First-principles data

ωB97X-D3(BJ) run on gaseous AuMe(NH3), name: ammine(methyl)gold finished: distance between Au and C = 2.027 Å, distance between Au and N = 2.169 Å, θ(C–Au–N) = 180 °
PBE0-D3(BJ) run on gaseous AuMe(PH3) finished: Au-C bond length (central atom to ligand) = 2.049 Å, Au-P bond length (central atom to ligand) = 2.275 Å, intrinsic atomic orbital charge on the central Au = 0.24 e, q_Bader(Au), central atom = -0.03 e